DFT results

When Sr2AuSn (P4/mmm) is calculated with r²SCAN, the fraction of daylight transmitted by a 10-nm-thick film is 49 %, the spectral width of the hyperbolic regime is 0.00 eV and the average interband contribution to Im(ε) in the 800–2500 nm range is 27. When La$_{5}$Pt$_{4}$Au intermetallic (Immm) is calculated with r²SCAN, the fraction of daylight transmitted by a 10-nm-thick film is 51 %, the spectral width of the hyperbolic regime is 0.00 eV and the average interband contribution to Im(ε) in the 800–2500 nm range is 18. When LaY$_{2}$AcSe$_{4}$ (lanthanum yttrium actinium selenide) (P2/m) is calculated with r2SCAN+rVV10, the fraction of daylight transmitted by a 10-nm-thick film is 76 %, the spectral width of the hyperbolic regime is 0.00 eV and the average interband contribution to Im(ε) in the 800–2500 nm range is 8.3. We ran r²SCAN on Cs$_{2}$KAg$_{2}$F$_{7}$ (cesium potassium silver fluoride) (I4/mmm) and found that its fraction of daylight transmitted by a 10-nm-thick film is 96 %, its spectral width of the hyperbolic regime is 0.34 eV and its average interband contribution to Im(ε) in the 800–2500 nm range is 7.0.